Calculated properties

According to HSE06-D3(BJ) on r2SCAN+rVV10 geometries, a WSSe homobilayer stacked AbA AbA, atomic sequence S-W-Se-Se-W-S from the bottom (out-of-plane pressure of 8 GPa, stacking labeled bottom to top, anions in uppercase) (remark: not checked against measurements; sensitive to the layer spacing, which this method didn't relax) has an energy (enthalpy) relative to AbA BcB stacking of 394.33 meV per unit cell.

According to harmonic transition-state theory on rev-vdW-DF2, the reaction SiH3N(CH3)2* → SiH2N(CH3)2* + H* on Si-terminated tetragonal MoSi2(112) precovered with 6.5 Br per nm² (1.24 nm² cell) (remark: this method missed its lab check on clean surfaces' barriers; the surface itself rearranges; the layer rearranges into a higher form than its reference, and a lower one may exist; the layer has a lower arrangement that the search missed; may be too fast, as any rise to the separated fragments isn't counted) has a log10 of the forward rate constant in s⁻¹ (200 °C) of 3.6, a log10 of the forward rate constant in s⁻¹ (300 °C) of 5.4 and a log10 of the forward rate constant in s⁻¹ (400 °C) of 6.7.